Simulation summary

Q: What does rev-vdW-DF2 give for Al(C2H5)Cl adsorbed on Al/Co-terminated CoAl(110)?
A: The d(Al–Cl) in the adsorbate is 2.29 angstrom.